First-principles data

According to r²SCAN, Rb4PbMg3F12 (Im-3m) has a formation energy per atom of -3.3 eV atom⁻¹.

According to r²SCAN, orthorhombic Ti4Zn3Al (Pmmm, orthorhombic) has an elastic tensor component C44 of 81.7 GPa, an elastic tensor component C55 of 112 GPa and an elastic tensor component C66 of 113 GPa.

At the r2SCAN+rVV10 level, tetragonal RbNa2VS4 (I-42m, tetragonal) shows a basal-plane hole effective mass of 2.2 m_0 and a hole mass parallel to the c-axis of 1.5 m_0.

At the r²SCAN level, tetragonal HfMnCo2Ir2Al2 (P-4m2, tetragonal) shows a d(log moment)/d(log volume) of 0.80 and a bulk modulus under hydrostatic loading of 200 GPa.

At the r2SCAN+U level, monoclinic Mn3OF5 (C2/m, monoclinic) shows a net magnetic moment μ of 0.4 Bohr magnetons per atom.

According to r²SCAN, tetragonal TbPd2Ge2 (I4/mmm, tetragonal) has an elastic tensor component C11 of 176 GPa, an elastic tensor component C12 of 74.0 GPa, an elastic tensor component C13 of 112 GPa, an elastic tensor component C33 of 191 GPa, an elastic tensor component C44 of 48.2 GPa and an elastic tensor component C66 of 30.3 GPa.

According to r2SCAN+rVV10, monoclinic C16H12ClNO2S (Cc, monoclinic) has a magnitude of the S quadrupole coupling constant of 26.4 MHz, a highest S NQR frequency of 13.8 MHz, an EFG Vzz (Cl) of 35.9 ×10²¹ V/m², a quadrupole asymmetry parameter for chlorine of 0.15, a magnitude of the Cl quadrupole coupling constant of 70.8 MHz and a highest Cl NQR frequency of 35.6 MHz.

At the r²SCAN level, tetragonal Ca2AuIn (P4/mmm, tetragonal) shows an average Ca Bader charge of 1.35 e, an average Au Bader charge of -1.51 e and an average In Bader charge of -1.18 e.